{"formula": "Ba31O30(OH)Br", "sg": "P1", "xc": "PBE0", "V/N [Å3/atom]": 21.4}